Simulation summary

We ran ωB97X-D3(BJ) on gaseous Se2 (name: diselenium) and found that its Hirshfeld (stockholder) charge of each Se atom is 0.00 e and its Hirshfeld ρ_s per Se atom is 1.